Computed values

With DFT-r2SCAN, we obtain for Ba2ZrSnO6 (P4/mmm) a magnetization M of 0.00 μB/atom. Calculations on NaClO4 (I41/a) with PBE0 yield a magnetization M of 0.00 μB/atom. Calculations on Zr2Te (P4/nmm) with r²SCAN+D4 yield a magnetization M of 0.00 μB/atom. Calculations on TiV2RuP4 (P2_12_12) with DFT-r2SCAN yield a magnetization M of 0.00 μB/atom. Calculations on ordered Hg0.5Cd0.5O (R-3m) with DFT-PBEsol yield a magnetization M of 0.00 μB/atom. With r²SCAN+rVV10, we obtain for MnFeSbO6 (P4_2nm) a magnetization M of 0.00 μB/atom. Calculations on CsClO4 (P-3m1) with DFT-r2SCAN yield a magnetization M of 0.00 μB/atom. Calculations on EuScF6 (Fm-3m) with DFT-r2SCAN (remark: the magnetic order is undecided) yield a magnetization M of 0.75 μB/atom. With r²SCAN+rVV10, we obtain for CuNi4O5 (I4/m) a magnetization M of 0.00 μB/atom. With DFT-HSE06, we obtain for CaBe(CO3)2 (C2) a magnetization M of 0.00 μB/atom. Calculations on α-Ca(BH4)2 (Fddd) with DFT-HSE06 yield a magnetization M of 0.00 μB/atom. With r²SCAN+rVV10, we obtain for NaAgMnI4 (I-4) a magnetization M of 0.00 μB/atom. With DFT-r2SCAN, we obtain for NbPtGe (Pnma) a magnetization M of 0.00 μB/atom. Calculations on Na3FeO2 (P4_2/mnm) with DFT-r2SCAN yield a magnetization M of 0.00 μB/atom. Calculations on GdMgN2 (R-3m) with DFT-PBE yield a magnetization M of 1.50 μB/atom. Calculations on Zr2MnCo4Sn (I4_1/amd) with DFT-PBE yield a magnetization M of 0.88 μB/atom. Calculations on Hf3Ta2Si3C (P6_3/mcm) with DFT-r2SCAN yield a magnetization M of 0.00 μB/atom. Calculations on Ca2SnP2Cl2 (R-3m) with DFT-PBE yield a magnetization M of 0.00 μB/atom. With DFT-r2SCAN, we obtain for Rb2ThUO6 (P4/mmm) a magnetization M of 0.00 μB/atom. With DFT-r2SCAN, we obtain for NaB2CN (Pmc2_1) a magnetization M of 0.00 μB/atom. Calculations on Ba3Bi2TeO9 (C2) with DFT-r2SCAN yield a magnetization M of 0.00 μB/atom. Calculations on EuPd2Au (P4/mmm) with DFT-r2SCAN yield a magnetization M of 0.00 μB/atom. With DFT-r2SCAN, we obtain for Ba2Eu2Cu2Ti2O11 (P4/mmm) (remark: the magnetic order is undecided) a magnetization M of 0.62 μB/atom. Calculations on BaMn(BO3)2 (R-3) with r²SCAN+rVV10 yield a magnetization M of 0.00 μB/atom. With r²SCAN+U, we obtain for V7O8 (P-1) a magnetization M of 0.00 μB/atom. Calculations on UNbO4Cl2 (P2_1/m) with r²SCAN+rVV10 yield a magnetization M of 0.00 μB/atom. Calculations on Na5InO4 (Cc) with DFT-r2SCAN yield a magnetization M of 0.00 μB/atom. With r²SCAN+U, we obtain for MnInOF3 (Amm2) a magnetization M of 0.00 μB/atom. With r²SCAN+rVV10, we obtain for Ba2N (P-3m1) a magnetization M of 0.00 μB/atom. With r²SCAN+U, we obtain for NaSrFeIrO6 (R3) a magnetization M of 0.00 μB/atom. Calculations on RhSn4 (Pmma) with DFT-r2SCAN yield a magnetization M of 0.00 μB/atom. Calculations on Ni4O5 (C2/m) with r²SCAN+U (remark: the magnetic order is undecided) yield a magnetization M of 0.00 μB/atom.